Computed values

We ran DD-PBE0 on HSE06 geometries on the (Liᵢ + Mg(Si)) complex in low quartz (SiO₂) (charge 0, spin 1/2, about C1 symmetry, nucleus: O with 1 Si at 1.67 Å and 1 Mg at 1.99 Å, with the most spin) and found that its isotropic ¹⁷O hyperfine coupling a is -54.8 MHz, its axial ¹⁷O hyperfine coupling b (A∥ = a + 2b) is -137 MHz, its quadrupole coupling eQVzz/h of ¹⁷O is -15.9 MHz and its net spin on the atom (in its Voronoi cell) is 0.933 electrons.
We ran DFT (r2SCAN) on Pt solute atom at the Σ3 (112) symmetric tilt grain boundary about [11̄0] in fcc Rh (one solute atom per 0.71 nm²) (remark: not checked against measurements) and found that its free-surface segregation energy from a substitutional site in bulk Rh (negative if bound) (solute at its most stable site on either fracture surface) is -0.38 eV.
We ran PBE0-D3(BJ)//ωB97X-D3(BJ) on the gas-phase dissociative electron attachment e⁻ + As(NEtMe)2(OH) → As(NEtMe)(OH) + NEtMe⁻ (remark: not checked against measurements) and found that its thermochemical threshold energy at 0 K is 1.94 eV.
When the reaction HfCp2Cl2* + SiCl3* → HfCp2Cl* + SiCl4* on Si-terminated HfSi(210) (axes b < c < a) is calculated with harmonic transition-state theory on r²SCAN+rVV10//rev-vdW-DF2 (remark: the same calculation in rev-vdW-DF2 missed its lab check on barriers; only an estimate, as no saddle converged; further bonds break past the saddle), the log10 of the forward rate constant in s⁻¹ (200 °C, per site at unit coverages) is -10.2, the log10 of the forward rate constant in s⁻¹ (300 °C, per site at unit coverages) is -6.0 and the log10 of the forward rate constant in s⁻¹ (400 °C, per site at unit coverages) is -3.1.
When CdSe in No. 186 (wurtzite structure, in shear on (0001) along [2-1-10], other stresses relaxed) is calculated with RPBE (remark: the same calculation in r2SCAN missed its lab check), the ideal shear strength (first peak of the true stress) is 2.61 GPa.
When Ti on Hf's site next to a vacancy of O in HfSiO4 in I41/amd (charge +1, spin 1/2, about Cs symmetry, nucleus: Hf with 8 O at 2.11 to 2.27 Å, 3.62 Å from the atom with the most spin) is calculated with hybrid DFT (HSE06) (remark: hardly checked against measurements for such a metal; the isotropic part lacks core polarization), the isotropic ¹⁷⁷Hf hyperfine coupling a is 8.40 MHz and the axial ¹⁷⁷Hf hyperfine coupling b (A∥ = a + 2b) is 0.42 MHz.
When the aqueous oxidation of the Ge-Ge bond of Ge(OH)2-Ge on an edge of a ten-atom cage cut from germanium and capped with H, as on a (100) face (a cluster model of germanium) by H2O2 (3 further explicit waters, etchant at 1 mol/L, one-step oxidation) is calculated with PBE0-D3(BJ)/SMD//B3LYP-D4 (remark: this method missed its lab check; ωB97M-V's barriers for Ge and SiGe are far above those from measured etch rates), the Gibbs energy barrier at 25 °C (largest rise from the reactants or any minimum reached first) is 117.3 kJ/mol and the log10 of the Eyring rate per bond in s⁻¹ (25 °C, 1 mol/L of etchant) is -7.7.
When a Ga atom (bonded to 4 O; 3.83 Å from the defect) at interstitial H (charge +1; as a hydroxyl; nearest metals Ga at 2.3 Å, Ga at 2.4 Å, Ga at 2.6 Å, Zn at 2.6 Å and Ga at 3.1 Å) in amorphous GaZnO_x (Ga/Zn = 5/1) is calculated with DFT (r2SCAN) (remark: such values missed their lab check; a learned potential made the glass), the quadrupole coupling C_Q of ⁷¹Ga is -10.6 MHz and the field-gradient asymmetry η is 0.86.
When an F atom (bonded to C; 2.3 Å above the adsorbate-free surface's top heavy atom; one of 3 alike) of intact adsorbed hexafluoroacetylacetone (enol) on bare GaAs(110) surface (coverage 0.74 per nm²) is calculated with PBEsol ΔSCF on r²SCAN+rVV10 geometries (remark: its lab check passed, but had no case like this), the core-level F 1s binding energy (from the vacuum level of the adsorbate-free surface, calibrated to one measured line) is 692.58 eV.
We ran ωB97M-V/SMD//B3LYP-D4 with 12 explicit outer waters plus a DLPNO-CCSD(T) correction found without them on the aqueous equilibrium [AsO2(C2H3O2)(OH)]⁻ + C2H4O2 ⇌ [AsO(C2H3O2)2(OH)2]⁻ (ligand, in any protonation state: acetate) (remark: not checked against measurements, and ωB97M-V/SMD's mean absolute error on binding constants is 2.5 log units; a species may have a lower form) and found that its log10 of the equilibrium constant at 25 °C is -7.0.
When S on N's site next to Zn on Al's site in wurtzite AlN in P63mc (in its lowest form at each charge) is calculated with hybrid DFT (HSE06) (remark: not checked against measurements), the lowest principal value of the elastic dipole (positive if it expands the crystal) (charge 0) is 18.6 eV, the middle principal value of the elastic dipole (positive if it expands the crystal) (charge 0) is 20.1 eV and the highest principal value of the elastic dipole (positive if it expands the crystal) (charge 0) is 20.3 eV.
When the aqueous oxidation of the Ge-Si bond of Ge(OH)-Si at a corner of a ten-atom cage cut from silicon and capped with H, as on a (111) face, with Si elsewhere (a cluster model of SiGe) by H2O2 (3 further explicit waters, etchant at 1 mol/L, multistep oxidation) is calculated with LC-ωPBE-D3(BJ)/SMD//B3LYP-D4 (remark: this method missed its lab check; ωB97M-V's barriers for Ge and SiGe are far above those from measured etch rates), the Gibbs energy barrier at 25 °C (largest rise from the reactants or any minimum reached first) is 121.3 kJ/mol and the log10 of the Eyring rate per bond in s⁻¹ (25 °C, 1 mol/L of etchant) is -8.5.
We ran harmonic transition-state theory on rev-vdW-DF2 on the surface reaction AlH(CH₃)₂(ads) → Al(CH₃)₂(ads) + H(ads) on Al/Ni-terminated NiAl(110) initially covered with 7.5 Cl adatoms per nm² (0.94 nm² cell) (remark: this method missed its lab check on clean surfaces' barriers; the saddle has no imaginary mode on a rigid slab; the saddle is mainly another motion than the bond's breaking) and found that its log10 of the reaction probability per collision from the gas (300 °C, if the layer doesn't block it) is 0.0.
When Na migration by the vacancy mechanism in Pd2Si in P-62m (on Pd's site, paired with a vacancy of Pd) is calculated with optB86b-vdW on r²SCAN geometries (remark: the same calculation in r2SCAN missed its lab check), the activation energy of diffusion at a fixed vacancy concentration is 1.12 eV.
We ran PBEsol ΔSCF on r²SCAN+rVV10 geometries on a surface Hf atom (bonded to 6 O, and to N of the adsorbate; 1.0 Å below the adsorbate-free surface's top heavy atom) beside reacted ZrCp(NMe2)3 (turned into C11H24N3Zr (with H from the slab, on Hf and O)) on hydroxylated monoclinic HfO2(001), with 7.6 bridging OH per nm² (coverage 0.95 per nm²) (remark: its lab check passed, but had no case like this; other products may be lower; less sure for a transition metal in a compound) and found that its core-level Hf 4f7/2 binding-energy shift (relative to the substrate's own line) is 0.11 eV.
We ran RPBE + transition-state theory with r²SCAN vibrations on Al₆Re in No. 63 (stoichiometric crystal) (remark: the same calculation in r2SCAN missed its lab check on diffusion in compounds; a lower path may exist) and found that its Arrhenius activation energy at 300 °C of the net-transport (not tracer) diffusivity of Re (along a) is 3.83 eV, its log10 of the net-transport (not tracer) diffusivity of Re in cm²/s at 100 °C (along a) is -50.6, its log10 of the net-transport (not tracer) diffusivity of Re in cm²/s at 300 °C (along a) is -32.5 and its log10 of the net-transport (not tracer) diffusivity of Re in cm²/s at 400 °C (along a) is -27.5.